DFT results

With DFT-PBEsol, we obtain for BaAg2SnSe2STe (space group P1) a lattice constant a of 6.562 Å, a lattice constant b of 6.488 Å, a lattice constant c of 6.727 Å, a density of 5.904 g/cm³, a mean distance to the nearest neighbour of 2.613 Å and a mean distance from Se to its 2 nearest neighbours of 2.548 Å. With DFT-HSE06, we obtain for the (110) surface of Ca4Au5In (space group P4/mmm) (5.0 Å film) (remark: doubtful) a density of states within about 0.2 eV of the Fermi level of 0.417 states/eV per atom. With v2-sregTM, we obtain for neutral O in an interstitial position in PtNi2B (space group Cmcm) (24-atom supercell) a density of states within about 0.4 eV of the Fermi level of 0.657 states/eV per atom. When S (orthorhombic, Fddd) is measured, the bulk modulus is 7.61 GPa. Calculations on S (space group C2/c) with SevenNet-0+D3(BJ) (machine-learned potential) yield a bulk modulus of 11 GPa. Calculations on a neutral Zr vacancy (site 1 of 2) in Zr2TiGeO8 (space group P1) (36-atom supercell) with DFT-r2SCAN yield a net spin moment of the cell of 4 μB and a largest spin moment on one atom of 1.126 μB. With rVV10, we obtain for a neutral W-on-Te antisite (site 3 of 3) in WMo3Se5Te3 (space group Pm) (24-atom cell, from the pure elements) (remark: doubtful) a defect formation energy of 4.7 eV. With r2SCAN+SOC, we obtain for a neutral Zn antisite on the Ir site in YIrZn (space group Cmcm) (36-atom supercell) a density of states within about 0.4 eV of the Fermi level of 0.465 states/eV per atom. Calculations on CsCdBiBr6 (space group P312) with DFT-r2SCAN (remark: doubtful) yield a mean electron mass of 1.31 electron masses.